Computed values

compound	system	theory	remark	isotropic hyperfine parameter a for zirconium-91 [MHz]
m-ZrO₂	lanthanum–vacancy defect pair (LaZr–VO), charge 0, spin 1/2, on the O site with 3 Zr at a mean 2.09 Å, about C1 symmetry, nucleus: Zr with 7 O at 2.04 to 2.29 Å, 3.46 Å from the atom with the most spin	HSE	hardly checked against measurements for such a metal; much of the isotropic part may be the PAW potential's error; the isotropic part is numerically unsure by about 3 MHz; the orbital term is left out, and may be large; the isotropic part lacks core polarization	-8.24